Li2Al2Se3Te [C2]; PET-MAD-S 1.6 (machine-learned potential); volume: 24.8 Å³/atom
ZnGeP2 [No. 115], biaxial ε∥ = +1%, (001) plane; GGA-PBEsol (remark: doubtful: the gap is so narrow that the bands may be crossed or inverted); calculated smallest direct gap: 0.234 eV; vs experimental value: unstrained ZnGeP2 (chalcopyrite, I-42d): smallest direct gap 2.37 eV (298 K)
BiNa2K [No. 225], constrained to the KNa2Sb lattice; GGA-PBEsol (remark: doubtful: the gap is so narrow that the bands may be crossed or inverted); calculated band gap: 0.14 eV
antiperovskite AlGd3C; r²SCAN; lowest optical phonon at the zone centre (negative if imaginary): 65.29 cm⁻¹
HfZr2GeO8 [C2/m]; r²SCAN; volume: 11.9 Å³/atom
BiAg3 [No. 59]; HSE; volume: 20.8 Å³/atom
Fe3Si [Fm-3m], -1.6% uniaxial strain along [001]; r²SCAN (remark: without LO-TO splitting); highest zone-center phonon frequency: 349 cm-1
CdTl4Sb4Te [R3m]; PET-MAD-S 1.6 (machine-learned potential); elastic constant C44: 12.75 GPa; Poisson's ratio (Hill average): 0.330; longitudinal speed of sound in a polycrystal: 2.933 km/s; transverse speed of sound in a polycrystal: 1.477 km/s; elastic Debye temperature: 148.0 K